Computed values

intermetallic CoNiCu8 (space group P2/m, No. 10)
functional: DFT (PBEsol)
formation energy from the elements: 0.04 eV atom⁻¹

hafnium rhenium platinum selenide HfRePtSe6 (space group P3m1, No. 156), at the lattice parameters of HfZrPtSe6
functional: DFT (PBEsol)
electronic density of states near the Fermi level (within about 0.2 eV): 0.361 states/eV per atom
spin polarization around the Fermi energy: 53.55 %
maximum atom-resolved spin moment: 1.028 μ_B

beryllium mercury sulfide BeHg3S4 (space group I-42m, No. 121), (001)-plane biaxial strain: +0.5%
functional: hybrid DFT (HSE06)
lowest optical phonon frequency at Γ (imaginary shown as negative): 34.61 cm^-1

hafnium zirconium bromide HfZrBr8 (space group P2, No. 3)
functional: DFT (LDA)
remark: doubtful: it includes the strain energy of another functional's geometry
formation energy from the elements: -1.72 eV atom⁻¹